Computed values

Compound & Symmetry & Theory & Volume [Å³/atom] \\
\hline
Ba6Pd2O & C2/c & r²SCAN & 45.0 \\
KBaBiWO6 & F-43m & r²SCAN & 15.3 \\
ZnBe2Te3 & Cc & optB86b-vdW & 24.4 \\
Rh2CuSn2 & Pmma & r²SCAN+rVV10 & 17.0 \\
V6CrSi & Pm-3 & r²SCAN & 12.9 \\
BaCuAs2 & Cmcm & r²SCAN+rVV10 & 22.5 \\
HfIr & P2_1/m & r²SCAN & 17.6 \\
Y3InN2 & P6_3/mmc & DFT-LDA & 18.0 \\
PuNi3-type YIr3 & - & r²SCAN & 17.6 \\
Ni3IrSb8 & P2/m & r²SCAN & 21.6 \\
YHf2N3 & P-3m1 & GGA-PBEsol & 12.2 \\
Mg5Au2 & Ibam & r²SCAN & 19.4 \\
WTe3O12 & P-1 & r²SCAN & 11.8 \\
SrPdCd2 & Cmcm & r²SCAN & 24.1 \\
La4Se2Cl3 & P-3m1 & r²SCAN+rVV10 & 28.0 \\
LuGa15As12P4 & R3m & r²SCANh & 22.5 \\